Sc2CuSi2 in No. 12 by DFT (r2SCAN) → Cu-site V_zz 1.29 ×10²¹ V/m², EFG asymmetry parameter η at the Cu site 0.72, magnitude of the Cu quadrupole coupling constant 6.88 MHz, highest Cu NQR frequency 3.73 MHz
MgGaSn in No. 107 by DFT (r2SCAN) → magnitude of the Ga quadrupole coupling constant 8.05 MHz, highest Ga NQR frequency 4.02 MHz, Sn-site V_zz -5.46 ×10²¹ V/m², EFG asymmetry parameter η at the Sn site 0.00
MnPd2Pt8 in No. 12 by DFT (r2SCAN) → theoretical E_g 0.00 eV
Sr2CaAl9 in No. 166 by DFT (r2SCAN) → incompressibility 58 GPa